Calculated properties

Compound	Space group	Case	Method	Remark	Volume per atom [Å3/atom]
orthorhombic Sc7Ni2Te2	Imm2	+3% uniaxial strain along [100]	HSE06	-	21.8
rhombohedral MnRu2Ga	R-3m	+1.5% biaxial strain in the (10-10) plane	HSE06	-	13.7
trigonal In3GaPAs3	P3m1	-0.75% biaxial strain in the (0001) plane	rMS-RPBEl	-	26.7
Y3FeIn5	P-62m	-	HSE06	not the ground state; doubtful	24.3
Rb3AgH4	Imm2	-	PET-OMat-S (machine-learned potential)	-	23.2
trigonal CdZn5SSe5	P3m1	-0.8% uniaxial strain along [11-20]	GGA-PBEsol	-	22.7
PbRuO3	P21/m	at 6 GPa	HSE06+D3	-	12.4
Hf3VS8	R-3m	-	r2SCAN+D3(BJ)	-	21.8
LiGeBiTe3	P3m1	-	MACE-MPA-0 (machine-learned potential)	-	29.4
tetragonal Cu4Si	I4/m	-	HSE06	-	12.0
orthorhombic Nb2CrSi6	C222	-	GGA-PBEsol	-	13.5
Be2C3	Pnnm	-	GGA-PBEsol	-	8.1